First-principles data

1. cubic Mo (Im-3m, cubic), step running along [0-11] that results from misorientation towards (100) on the (211) surface, unreconstructed, one layer high, from the vicinal (12 5 5) surface with terraces 15.3 Å wide: LDA on rescaled PBEsol geometries (remark: such dipoles came out smaller than the few measured ones) step dipole moment per repeat unit (positive when it reduces the work function) 0.132 D
2. gas-phase dissociation nBuSH → nPr + CH2SH, parent molecule: 1-butanethiol: ωB97M-V//ωB97X-D3(BJ) (remark: not checked against measurements) energy required to break the bond at T = 0 K 3.49 eV
3. gas-phase dissociative electron attachment e⁻ + SiPh(OMe)3 → Si(OMe)3 + Ph⁻: r2SCAN-D4//ωB97X-D3(BJ) (remark: not checked against measurements) thermodynamic energy threshold E_thr at 0 K 3.36 eV
4. a-InGaZnO4 at a low density of 5.24 g/cm³, In atom (bonded to 5 O at 2.01 to 2.23 Å), defect-free, quenched sample 3: HSE06 on r2SCAN geometries (remark: such values missed their lab check, which had only other elements; a learned potential made the glass) quadrupole coupling constant C_Q of ¹¹⁵In -370 MHz
5. rutile-structured TiO2 with Ti-site co-substitution of 2 Al and 2 Sb per 8-f.u. supercell, lowest arrangement found, stress-free, space group Cmmm, the ideal rutile cell's axes a ≤ b, single domain at 0 K and fixed strain: r2SCAN+rVV10 with PBEsol's Born charges and ε∞ (remark: this method missed its lab check; undoped rutile TiO2 comes out much too soft) differential permittivity along c averaged over fields from −1 to +1 MV/cm 67.6, field-induced polarization at 1 MV/cm along the c axis 5.90 μC/cm², Wst (1 MV/cm, E ∥ c) 2.90 J/cm³
6. gaseous Au(PF3)⁺, singlet, cation of: (trifluorophosphine)gold: ωB97X-D3(BJ) E_ZPE 0.304 eV, lowest harmonic wavenumber ν̃_min 176 cm⁻¹, maximum harmonic wavenumber ν̃_max 1044 cm⁻¹
7. gaseous CH3C(O)CHC(CH3)NCH2: ωB97M-V//ωB97X-D3(BJ) (remark: not checked against measurements) AEA 0.75 eV
8. Si(100)-(2×1):H with one H per dimer atom, reaction BCl3 → BCl2* + Cl* (opening one of the surface's Si-Si bonds), 1.18 nm² cell: HSE06-D3(BJ)//r2SCAN+rVV10 (remark: not checked against measurements) energy of the adsorbed products relative to the separated reactants, with surface annealing -0.30 eV